Simulation summary

formula, space group, case, method, result
tetragonal In2AlP2Sb, I-4m2, -, PET-MAD-S 1.6 (machine-learned potential), GH 28.71 GPa; E_VRH 74.50 GPa; stiffness matrix element C11 104.7 GPa; stiffness matrix element C12 32.15 GPa; stiffness matrix element C13 47.56 GPa; stiffness matrix element C33 87.85 GPa
tetragonal SrPd2P2, I4/mmm, -, PET-OMAD-S (machine-learned potential), GH 53.45 GPa; E_VRH 138.5 GPa; stiffness matrix element C11 174.2 GPa; stiffness matrix element C12 67.88 GPa; stiffness matrix element C13 86.55 GPa; stiffness matrix element C33 191.0 GPa
Sr3CaF8, Pm-3m, -, DFT (PBEsol), GH 35.56 GPa; E_VRH 92.35 GPa; maximum zone-centre phonon frequency ω_max of the modelled cell 365.4 1/cm; ΔE_mix vs. Fm-3m CaF2 and Fm-3m SrF2 10.38 meV/atom; Poisson's ratio from the Hill-averaged bulk and shear moduli 0.299; longitudinal wave velocity of the polycrystalline aggregate 5.488 km s⁻¹
YGaN2, P3m1, -1.5% biaxial strain in the (11-20) plane, DFT (PBEsol), "GH 36.46 GPa; E_VRH 100.4 GPa; E_strained − E_unstrained 3.893 meV/atom; average in-plane normal stress (+ tensile, − compressive) -2.579 GPa; Poisson's ratio from the Hill-averaged bulk and shear moduli 0.377"